Computed values

r²SCAN+rVV10 predicts that tetragonal MoPdTi2 (001) (space group P4/mmm) has a specific surface energy of 2.21 J m⁻².
r2SCAN gives the (11-21) surface of Ti2Mn3Ge (space group P63/mmc) a specific surface energy of 1.80 J m⁻².
r2SCAN predicts that orthorhombic GePd4Si (210) (space group Pnma) has a specific surface energy of 1.39 J m⁻².
r2SCAN gives monoclinic Si24Ta11Zr (20-1) (space group C2) a specific surface energy of 2.20 J m⁻².
r2SCAN predicts that monoclinic N3V32 (201) (space group P2/m) has a specific surface energy of 2.92 J m⁻².
r2SCAN predicts that tetragonal Al4BaO12Sb2 (100) (space group I4/m) has a specific surface energy of 1.43 J m⁻².
r2SCAN gives monoclinic strontium magnesium tungstate (111) (space group P21/c) a specific surface energy of 1.32 J m⁻².
r2SCAN predicts that CdS4Y2 thiospinel (310) has a specific surface energy of 0.74 J m⁻².